Simulation summary

We ran r²SCAN on the (0001) surface of alpha-Al2O3 (space group R-3c) (ending in Al over 3 O, from the bulk band edges) and found that its ionisation energy is 6.7 eV. When the (112̄0) surface of SrTiSi₃O₉ (space group P6̄c2) (top layer O, then half a layer of Si₂O₆, Si and 2 O, from the bulk band edges) is calculated with HSE06, the ionisation energy is 10.6 eV. When the (1 1 0) surface of Rb₄Mg₃H₁₀ (space group Cmce) (top layer H, then Mg, from the bulk band edges) is calculated with r²SCAN, the ionisation energy is 4.5 eV. We ran HSE06 on the (101̄0) surface of BaSr₂MgSi₂O₈ (space group P3̄m1) (top layer half a layer of BaMg, then 2 O and SrSiO₂, from the bulk band edges) and found that its ionisation energy is 5.0 eV.